Simulation summary

* Ag₂InGaS₄ in I4̄2m: GW (G0W0@r2SCAN) calculated bandgap energy 1.5 eV
* LiHf₂Cl₆ in P3̄1m, at 2 gigapascals: HISS calculated bandgap energy 0.0 eV
* SrGa₂P₂ in P6₃/mmc, in the unit cell of SrAl₂P₂: TM calculated bandgap energy 0.2 eV
* Ru4NiAl5 in C2/m, -1.5% uniaxial strain along [010]: HSE06 calculated bandgap energy 0.0 eV
* CsO₂Cl in Cmcm, under biaxial strain of -1.5% in the (100) plane: GLLB-SC calculated bandgap energy 5.0 eV
* RuCoCuAl in P4mm, +1.5% shear, axes [001] and [110]: HSE06 calculated bandgap energy 0.0 eV
* Cd3Hg3TeS3Se2 in Cm: HSE06 calculated bandgap energy 0.5 eV
* SrVB₄ in P6/mmm: SOGGA calculated bandgap energy 0.0 eV